First-principles data

When the platinum zinc antimonide Pt3ZnSb2 in Cmcm is calculated with hybrid DFT (HSE06), the electronic DOS in a window of about ±0.4 eV centered on the Fermi energy is 0.304 states/eV per atom.
When the Ni-Ag-Sn compound NiAg11Sn4 in Pmm2 is calculated with DFT-LDA, the electronic DOS in a window of about ±0.4 eV centered on the Fermi energy is 0.337 states/eV per atom.
We ran DFT-LDA on a neutral native O interstitial (O_i) in Ba4Cu3O6Se in Im-3m (28-atom cell) and found that its electronic DOS in a window of about ±0.4 eV centered on the Fermi energy is 0.168 states/eV per atom.
When the Pd-Au-Ag compound Pd4Au2Ag in P1 is calculated with MS-B86bl, the electronic DOS in a window of about ±0.4 eV centered on the Fermi energy is 1.063 states/eV per atom.
We ran mBEEF on neutral Ta on the Zr site (TaZr) in a sheet of zirconium tantalum sulfide Zr2TaS6 (27-atom cell) (remark: doubtful: the cells may differ in a second way, such as a distortion that only some of them made, so their differences needn't come from the stated change) and found that its electronic DOS in a window of about ±0.4 eV centered on the Fermi energy is 0.283 states/eV per atom.
We ran WC on In-site Li (LiIn) in antiperovskite Sc3InN in Pm-3m (1 in 8) and found that its electronic DOS in a window of about ±0.4 eV centered on the Fermi energy is 0.520 states/eV per atom.
When the barium molybdenum tungsten oxide BaMoWO6 in P312 is calculated with DFT (r2SCAN), the electronic DOS in a window of about ±0.4 eV centered on the Fermi energy is 0.266 states/eV per atom, the spin polarization near the Fermi level is 99.24 % and the largest local magnetic moment (spin contribution) is 1.572 μB.
When Zr4C2NO in R-3m is calculated with hybrid DFT (HSE06), the electronic DOS in a window of about ±0.4 eV centered on the Fermi energy is 0.243 states/eV per atom.
We ran TASK on Ti-site In (InTi) in HfTiSe3Te in P21/m (1 in 4) (remark: doubtful: the average over energy may be far from the value at the Fermi level itself, and can even change the other way) and found that its electronic DOS in a window of about ±0.4 eV centered on the Fermi energy is 0.249 states/eV per atom.
We ran r²SCAN+SOC on the niobium ruthenium aluminum carbide Nb8RuAl3C4 in Imm2 and found that its electronic DOS in a window of about ±0.4 eV centered on the Fermi energy is 0.388 states/eV per atom.
We ran HSEsol on Ti8SnGeN4O2 in Imm2 and found that its electronic DOS in a window of about ±0.4 eV centered on the Fermi energy is 0.376 states/eV per atom and its mixing enthalpy with respect to P-6m2 Ti4SnN2O and P-6m2 Ti4GeN2O is 4.109 meV/atom.
We ran hybrid DFT (HSE06) on TaNbC in P3m1 and found that its electronic DOS in a window of about ±0.4 eV centered on the Fermi energy is 0.224 states/eV per atom.
We ran r²SCAN+D3(BJ) on Se-site As (As_Se) (site 4 of 4) in vanadium molybdenum niobium selenide VMo2NbSe8 in P-6m2 (1 in 24) (remark: doubtful) and found that its electronic DOS in a window of about ±0.4 eV centered on the Fermi energy is 0.260 states/eV per atom, its spin polarization near the Fermi level is 8.06 % and its total spin magnetic moment of the cell is 5.198 μB.
When neutral Mo on the Pd site (MoPd) (next to 2 Mg, 2 Mo and 8 Pd) in Mg-Mo-Pd compound MgMoPd6 in P4/mmm (32-atom cell) is calculated with r²SCAN+SOC, the electronic DOS in a window of about ±0.4 eV centered on the Fermi energy is 0.585 states/eV per atom.
When a neutral Te vacancy defect (VTe) (site 2 of 3) in ZrTaSeTe3 in P3m1 (24-atom cell) is calculated with rev-vdW-DF2, the electronic DOS in a window of about ±0.4 eV centered on the Fermi energy is 0.594 states/eV per atom.
We ran DFT (r2SCAN) on Fe5CoPd3Pt in Pmm2 and found that its electronic DOS in a window of about ±0.4 eV centered on the Fermi energy is 0.712 states/eV per atom, its spin polarization near the Fermi level is -65.49 %, its largest local magnetic moment (spin contribution) is 3.312 μB and its mixing enthalpy with respect to Pmmm Fe5CoPt4 and Pmmm Fe5CoPd4 is -0.212 meV/atom.
We ran DFT (r2SCAN) on Ru-site Mo (Mo_Ru) in B2 VRu in Pm-3m (1 in 16) and found that its electronic DOS in a window of about ±0.4 eV centered on the Fermi energy is 1.307 states/eV per atom.
When Nb-site W (WNb) in hafnium niobium carbide Hf4NbC5 in I4/m (1 in 4) is calculated with hybrid DFT (HSE06), the electronic DOS in a window of about ±0.4 eV centered on the Fermi energy is 0.181 states/eV per atom.
We ran DFT (r2SCAN) on Si-site Sn (SnSi) (6-fold site) in nickel silicide Ni3Si4 in R-3m (1 in 16) and found that its electronic DOS in a window of about ±0.4 eV centered on the Fermi energy is 0.297 states/eV per atom.
When the Mn-Au-In compound MnAu5In in P4/mmm is calculated with DFT (PBEsol), the electronic DOS in a window of about ±0.4 eV centered on the Fermi energy is 0.436 states/eV per atom, the spin polarization near the Fermi level is -24.29 % and the largest local magnetic moment (spin contribution) is 4.113 μB.
We ran hybrid DFT (HSE06) on the platinum arsenide PtAs in P-3m1 and found that its electronic DOS in a window of about ±0.4 eV centered on the Fermi energy is 0.340 states/eV per atom.
We ran r²SCAN+SOC on a neutral B interstitial defect (B_i) in palladium gallium germanide Pd4Ga3Ge in R3 (32-atom cell) and found that its electronic DOS in a window of about ±0.4 eV centered on the Fermi energy is 0.281 states/eV per atom.
We ran DFT (r2SCAN) on La-site Lu (LuLa) in La-Y-Ir-Zn compound LaYIrZn in F-43m (1 in 8) and found that its electronic DOS in a window of about ±0.4 eV centered on the Fermi energy is 0.537 states/eV per atom.
We ran HSE03 on W2Mo7Pt3 in Pm and found that its electronic DOS in a window of about ±0.4 eV centered on the Fermi energy is 0.683 states/eV per atom.